DFT results

rhombohedral ScBSe₃ (#167), element: B | a learned potential, harmonic, on a structure that the potential relaxed and DFT didn't | frequency of the softest zone-centre optic mode with a machine-learning interatomic potential (negative when imaginary): 50 cm⁻¹ | ω_max(Γ) (MLIP, no LO-TO splitting): 739 cm⁻¹ | lowest phonon frequency at cell-doubling wavevectors from a machine-learning potential (negative if imaginary): 50 cm⁻¹ | frequency of the most unstable phonon mode with a machine-learned interatomic potential (negative, or 0 if all modes are stable): 0 cm⁻¹ | maximum phonon frequency (machine-learning potential): 781 cm⁻¹ | average vibrational frequency calculated with a machine-learned force field: 247 cm⁻¹
orthorhombic dilithium tetrafluoroberyllate (Li₂BeF₄) (#63) | a learned potential, harmonic, on a structure that the potential relaxed and DFT didn't | frequency of the softest zone-centre optic mode with a machine-learning interatomic potential (negative when imaginary): 105 cm⁻¹ | ω_max(Γ) (MLIP, no LO-TO splitting): 934 cm⁻¹ | lowest phonon frequency at cell-doubling wavevectors from a machine-learning potential (negative if imaginary): 70 cm⁻¹ | frequency of the most unstable phonon mode with a machine-learned interatomic potential (negative, or 0 if all modes are stable): 0 cm⁻¹ | maximum phonon frequency (machine-learning potential): 986 cm⁻¹ | average vibrational frequency calculated with a machine-learned force field: 389 cm⁻¹